LDA predicts that layered hexagonal (held flat) ZnO with Ti on 2.08% of the cation sites and compensating vacancies on 2.08% of the cation sites (stress-free, one quasi-random Zn46TiO48 cell) (remark: not checked against measurements) has a ΔE relative to wurtzite of 103.1 meV per formula unit. PBEsol gives Lu-doped zinc-blende Ga0.75Sc0.25N (8.33% of cations replaced) (stress-free, one quasi-random Ga32Sc12Lu4N48 cell) (remark: not checked against measurements) a ΔE relative to wurtzite of 61.8 meV per formula unit. r2SCAN+rVV10 predicts that AlN:B,Y (16.7 and 16.7 cat%, respectively), layered hexagonal structure with the layers fixed flat (stress-free, one quasi-random Al32B8Y8N48 cell) (remark: not checked against measurements) has a ΔE relative to wurtzite of 266.8 meV per formula unit. r2SCAN predicts that B-doped zinc-blende Al0.75Sc0.25N (12.5% of cations replaced) (stress-free, one quasi-random Al30Sc12B6N48 cell) (remark: not checked against measurements) has a ΔE relative to wurtzite of 82.9 meV per formula unit. r2SCAN+rVV10 gives zincblende Al0.75Sc0.25N with 4.17% of the cations replaced by Zn and 4.17% of the anions by O (stress-free, one quasi-random Al34Sc12Zn2N46O2 cell) (remark: not checked against measurements) a ΔE relative to wurtzite of 96.7 meV per formula unit. LDA gives rock salt AlN with Sc on 33.3% of the cation sites (stress-free, one quasi-random Al32Sc16N48 cell) (remark: the same calculation in r2SCAN+rVV10 missed its lab check) a ΔE relative to wurtzite of 3.3 meV per formula unit. LDA predicts that rock salt GaN with Mg on 25% of the cation sites and Ta on 12.5% of the cation sites (stress-free, one quasi-random Ga30Mg12Ta6N48 cell) (remark: the same calculation in r2SCAN+rVV10 missed its lab check) has a ΔE relative to wurtzite of 341.2 meV per formula unit. r2SCAN+rVV10 gives rock salt ZnO with Cd on 16.7% of the cation sites (stress-free, one quasi-random Zn40Cd8O48 cell) (remark: this method missed its lab check) a ΔE relative to wurtzite of 129.7 meV per formula unit. PBEsol predicts that zinc blende GaN with Lu on 33.3% of the cation sites (stress-free, one quasi-random Ga32Lu16N48 cell) (remark: not checked against measurements) has a ΔE relative to wurtzite of 56.9 meV per formula unit. PBEsol gives GaN with 12.5% cation-site Si doping compensated by 4.17% cation-site vacancies in the layered-hexagonal (h-BN-type) phase, layers held planar (stress-free, one quasi-random Ga40Si6N48 cell) (remark: not checked against measurements) a ΔE relative to wurtzite of 408.9 meV per formula unit. r2SCAN+rVV10 gives zinc blende GaN with Sr on 8.33% of the cation sites and Zr on 8.33% of the cation sites (stress-free, one quasi-random Ga40Sr4Zr4N48 cell) (remark: not checked against measurements) a ΔE relative to wurtzite of 29.1 meV per formula unit. LDA gives rocksalt GaN co-doped with 8.33% Zn on the cation sublattice and 8.33% O on the anion sublattice (stress-free, one quasi-random Ga44Zn4N44O4 cell) (remark: the same calculation in r2SCAN+rVV10 missed its lab check) a ΔE relative to wurtzite of 798.5 meV per formula unit. PBEsol gives layered hexagonal (held flat) GaN with In on 4.17% of the cation sites (stress-free, one quasi-random Ga46In2N48 cell) (remark: not checked against measurements) a ΔE relative to wurtzite of 462.0 meV per formula unit. LDA predicts that B-doped zinc-blende GaN (2.08% of cations replaced) (stress-free, one quasi-random Ga47BN48 cell) (remark: not checked against measurements) has a ΔE relative to wurtzite of 9.2 meV per formula unit. r2SCAN+rVV10 gives rock-salt Al0.75Sc0.25N doped with 2.08 at.% Lu (cation basis) (stress-free, one quasi-random Al35Sc12LuN48 cell) (remark: this method missed its lab check) a ΔE relative to wurtzite of 159.8 meV per formula unit. r2SCAN+rVV10 predicts that AlN:Zn,Ti (4.17 and 4.17 cat%, respectively), layered hexagonal structure with the layers fixed flat (stress-free, one quasi-random Al44Zn2Ti2N48 cell) (remark: not checked against measurements) has a ΔE relative to wurtzite of 199.6 meV per formula unit. r2SCAN+rVV10 gives ZB GaN containing 33.3% calcium and 16.7% tantalum (cation basis) (stress-free, one quasi-random Ga24Ca16Ta8N48 cell) (remark: not checked against measurements) a ΔE relative to wurtzite of 48.9 meV per formula unit. PBEsol gives In-doped zinc-blende AlN (50% of cations replaced) (stress-free, one quasi-random Al24In24N48 cell) (remark: not checked against measurements) a ΔE relative to wurtzite of 12.2 meV per formula unit. r2SCAN gives rock-salt Ga0.75Sc0.25N doped with 4.17 at.% Y (cation basis) (stress-free, one quasi-random Ga34Sc12Y2N48 cell) (remark: the same calculation in r2SCAN+rVV10 missed its lab check) a ΔE relative to wurtzite of 497.9 meV per formula unit. PBEsol gives rock salt AlN with Sc on 20.8% of the cation sites (stress-free, one quasi-random Al38Sc10N48 cell) (remark: the same calculation in r2SCAN+rVV10 missed its lab check) a ΔE relative to wurtzite of 94.3 meV per formula unit. r2SCAN gives rock salt Al0.83Sc0.17N with Lu on 4.17% of the cation sites (stress-free, one quasi-random Al38Sc8Lu2N48 cell) (remark: the same calculation in r2SCAN+rVV10 missed its lab check) a ΔE relative to wurtzite of 268.6 meV per formula unit. PBEsol gives Mg-doped zinc-blende ZnO (41.7% of cations replaced) (stress-free, one quasi-random Zn28Mg20O48 cell) (remark: not checked against measurements) a ΔE relative to wurtzite of 27.8 meV per formula unit. HSE06 on r2SCAN+rVV10 geometries predicts that rocksalt AlN co-doped with 2.08% Be on the cation sublattice and 2.08% O on the anion sublattice (stress-free, one quasi-random Al47BeN47O cell) (remark: the same calculation in r2SCAN+rVV10 missed its lab check) has a ΔE relative to wurtzite of 296.3 meV per formula unit. r2SCAN gives Si-doped zinc-blende Al0.67Sc0.33N (6.25% of cation sites) with 2.08% compensating cation vacancies (stress-free, one quasi-random Al28Sc16Si3N48 cell) (remark: not checked against measurements) a ΔE relative to wurtzite of 99.9 meV per formula unit. HSE06 on r2SCAN+rVV10 geometries gives h-BN-like AlN with 41.7% In substitution on the cation sublattice, layers constrained to be planar (stress-free, one quasi-random Al28In20N48 cell) (remark: not checked against measurements) a ΔE relative to wurtzite of 353.3 meV per formula unit. HSE06 on r2SCAN+rVV10 geometries predicts that GaN:Zn,Nb (16.7 and 8.33 cat%, respectively), layered hexagonal structure with the layers fixed flat (stress-free, one quasi-random Ga36Zn8Nb4N48 cell) (remark: not checked against measurements) has a ΔE relative to wurtzite of 370.8 meV per formula unit. r2SCAN gives NaCl-type AlN with 12.5% Mg and 12.5% Hf substitution on the cation sublattice (stress-free, one quasi-random Al36Mg6Hf6N48 cell) (remark: the same calculation in r2SCAN+rVV10 missed its lab check) a ΔE relative to wurtzite of 197.7 meV per formula unit. r2SCAN+rVV10 predicts that rs-Al0.75Sc0.25N doped with 12.5 cat.% Mg and compensated by V_N on 4.17% of the N sites (stress-free, one quasi-random Al30Sc12Mg6N46 cell) (remark: this method missed its lab check) has a ΔE relative to wurtzite of 47.2 meV per formula unit. LDA gives NaCl-type AlN with 25% Zn and 25% Zr substitution on the cation sublattice (stress-free, one quasi-random Al24Zn12Zr12N48 cell) (remark: the same calculation in r2SCAN+rVV10 missed its lab check) a ΔE relative to wurtzite of 143.7 meV per formula unit. r2SCAN+rVV10 gives rock-salt GaN doped with 50 at.% Lu (cation basis) (stress-free, one quasi-random Ga24Lu24N48 cell) (remark: this method missed its lab check) a ΔE relative to wurtzite of 222.7 meV per formula unit. PBEsol predicts that layered hexagonal ZnO (layers constrained to be planar) with 25% of the cations replaced by Mg atoms that fill adjacent basal planes one after another (stress-free, Zn36Mg12O48 cell) (remark: not checked against measurements) has a ΔE relative to wurtzite of 69.5 meV per formula unit. HSE06 on r2SCAN+rVV10 geometries predicts that h-BN-like GaN with 8.33% La substitution on the cation sublattice, layers constrained to be planar (stress-free, one quasi-random Ga44La4N48 cell) (remark: not checked against measurements) has a ΔE relative to wurtzite of 434.6 meV per formula unit.